DFT results

Crystal & Case & Method & Remark & Result \\
\hline
Mo(NH$_{2}$)(OH)* rearrangement to Mo(H$_{2}$O)(NH)* over Mo/N-terminated β-Mo$_{2}$N(001) & - & r2SCAN+rVV10//rev-vdW-DF2 & the same calculation in rev-vdW-DF2 missed its lab check; the program warned about an electronic state & forward activation barrier from the adsorbed reactant 2.06 eV \\
elementary step Ta(NH$_{2}$)Br$_{3}$* → Ta(NH)Br$_{3}$* + H* on the N-terminated (10-11) surface of ε-phase TaN & - & r2SCAN+rVV10//rev-vdW-DF2 & the same calculation in rev-vdW-DF2 missed its lab check & forward activation barrier from the adsorbed reactant 1.09 eV \\
the reaction RuH(PF3)2* → RuH(PF3)* + PF3* on Al-terminated RuAl(100) & - & r2SCAN+rVV10//rev-vdW-DF2 & the same calculation in rev-vdW-DF2 missed its lab check; only an estimate, as no saddle converged & forward activation barrier from the adsorbed reactant 2.28 eV \\
H atom transfer from adsorbed CH$_{4}$ to the Si-terminated (112) surface of tetragonal MoSi$_{2}$, leaving CH$_{3}$* & - & RPBE//rev-vdW-DF2 & - & forward activation barrier from the adsorbed reactant 1.59 eV; TS energy vs. gas-phase reactant 1.66 eV \\
adsorbed-state conversion of Ti(NH$_{2}$)Br$_{2}$ into Ti(HBr)(NH)Br on (100)-oriented TiN with nitrogen/titanium surface termination & - & optB88-vdW//rev-vdW-DF2 & the same calculation in rev-vdW-DF2 missed its lab check; probably too high; only an estimate, as no saddle converged & forward activation barrier from the adsorbed reactant 2.90 eV \\
reaction Si(CH3)(OCH(CH2N(CH3)2)(CH3))* → dmap* + SiCH3* on Ni(111) & dmap: 1-dimethylamino-2-propoxide & RPBE//rev-vdW-DF2 & - & forward activation barrier from the adsorbed reactant 1.01 eV \\
NH$_{2}$N(ads) → NH$_{2}$(ads) + N(ads) on the Mo(111) surface & - & r2SCAN+rVV10//rev-vdW-DF2 & the same calculation in rev-vdW-DF2 missed its lab check & forward activation barrier from the adsorbed reactant 0.34 eV \\
the reaction Al(N(CH3)2)2Cl* → Al(N(CH3)2)2* + Cl* on Al-terminated θ-CuAl2(001) & - & r2SCAN+rVV10//rev-vdW-DF2 & the same calculation in rev-vdW-DF2 missed its lab check & forward activation barrier from the adsorbed reactant 1.11 eV; TS energy vs. gas-phase reactant -1.94 eV \\
breakdown of CH$_{3}$NC(CH$_{3}$)NCH$_{2}$ already adsorbed on Al/Sc-terminated Al$_{3}$Sc(111) into CH$_{3}$CNCH$_{3}$* and CH$_{2}$N* & - & optB88-vdW//rev-vdW-DF2 & the same calculation in rev-vdW-DF2 missed its lab check & forward activation barrier from the adsorbed reactant 0.73 eV; TS energy vs. gas-phase reactant -2.40 eV \\
reaction Ru(tmm)(CO)3* → Ru(CH2C(CH)CH2)(CO)3* + H* on Ru(0001) precovered with 5.0 O per nm² & 1.59 nm² cell, tmm: trimethylenemethane & r2SCAN+rVV10//rev-vdW-DF2 & the same calculation in rev-vdW-DF2 missed its lab check on clean surfaces' barriers & forward activation barrier from the adsorbed reactant 0.40 eV; TS energy vs. gas-phase reactant -2.69 eV; transition-state energy relative to that on the clean surface, both referenced to the gas phase 0.93 eV \\
reaction CoCp2* → Co(cyclo[CCHCHCHCH])(Cp)* + H* on Co/Si-terminated CoSi(100) & - & r2SCAN+rVV10//rev-vdW-DF2 & the same calculation in rev-vdW-DF2 missed its lab check; the energy of spin polarization is rev-vdW-DF2's; the slab's lower magnetic state isn't used & forward activation barrier from the adsorbed reactant 0.09 eV \\
SiIOC(CH$_{3}$)(CHC(CH$_{3}$)(O))_ads → acac_ads + SiI_ads on PtSi(011) (Si termination, b < a < c) & acac: acetylacetonate & r2SCAN+rVV10//rev-vdW-DF2 & the same calculation in rev-vdW-DF2 missed its lab check; a much lower path may exist & forward activation barrier from the adsorbed reactant 1.94 eV \\
reaction AlH(iPr-amd)* → AlH* + iPr-amd* on Al/Co-terminated CoAl(110) & iPr-amd: N,N'-diisopropylacetamidinate & rev-vdW-DF2 & this method missed its lab check; a much lower path may exist; DFT didn't follow the whole path & forward activation barrier from the adsorbed reactant 2.41 eV \\
dissociation of adsorbed SiHI into SiI* and H* on Si-terminated Mo$_{3}$Si(110) & - & rev-vdW-DF2 & this method missed its lab check; the top lies below the separated reactants or products & forward activation barrier from the adsorbed reactant 0.23 eV \\
cyclo[C(O)CCHCH$_{2}$CCHCHCH$_{2}$]_ads → cyclo[C(O)CCHCHCCHCHCH$_{2}$]_ads + H_ads at the rhodium (211) surface & - & r2SCAN+rVV10//rev-vdW-DF2 & the same calculation in rev-vdW-DF2 missed its lab check; the slab's lower magnetic state isn't used & forward activation barrier from the adsorbed reactant 0.60 eV \\
dissociation of adsorbed CH$_{3}$C(CH$_{2}$)(CH$_{3}$)N into adsorbed CH$_{3}$C(CH$_{3}$)N and CH$_{2}$ on the Si-terminated TaSi$_{2}$(10-12) surface & - & RPBE//rev-vdW-DF2 & the barrier may be far too high, as the path may not begin at the reactant's lowest pose & forward activation barrier from the adsorbed reactant 1.24 eV \\